Computed values

We ran DFT-PBEsol on a (11-20) thin film of cadmium tin antimonide (CdSnSb2) (about 7 Å thick (on the ordered crystal's own axes), with As for the outermost Sb) (remark: doubtful: the k-mesh, or the interpolation on it, may be too coarse) and found that its density of states within about 0.2 eV of the Fermi energy is 0.485 states/eV per atom.

When ordered Sn0.75Si0.25O2 (P2) is calculated with SevenNet-0+D3(BJ) (machine-learned potential), the Hill-averaged shear modulus GH is 86.35 GPa, the E_VRH is 226.8 GPa, the highest Γ-point phonon frequency of the simulation cell is 755.1 1/cm, the ΔH_mix relative to SnO2 (Pbcn) and SiO2 (Pbcn) is 62.55 meV per atom, the VRH Poisson's ratio is 0.313 and the isotropic aggregate VP is 7.018 km s⁻¹.

When silicon-site antimony (next to 1 Mo, 5 Pt and 2 Si) in molybdenum platinum silicide (MoPt2Si3) (Pmc21) (1 in 12) is calculated with PET-MAD-S 1.6 (machine-learned potential), the ΔE_sub is 1.54 eV.

When a sheet of In2SeS (Cm) (2 layers) is calculated with PBE+D3(BJ), the cleavage energy is 0.31 J m-2.